First-principles data

Crystal	System	Method	Remark	Gain in potential energy (at 41.4 fs) [eV]	Gain in potential energy (at 57.8 fs) [eV]	Gain in potential energy (at 97.6 fs) [eV]	Gain in potential energy (at 144.1 fs) [eV]	Gain in potential energy (at 184.5 fs) [eV]	Gain in potential energy (at 224 fs) [eV]
rearranged configuration of F- and NH-bearing amorphous Si3N4	one impact of a neutral 25 eV Ar atom, incident along the normal, aimed at a point 0.1 Å from the middle of the widest gap between the top atoms, on a line that passes 0.24 Å from H 1.7 Å below the top and 0.37 Å from N 2.5 Å below the top, slab at 0 K, depths below the host's highest atom, negative above it	r²SCAN molecular dynamics	the total energy wasn't well conserved; one trajectory, not a mean; a learned potential made the glass	13.61	16.56	11.49	10.88	7.58	6.94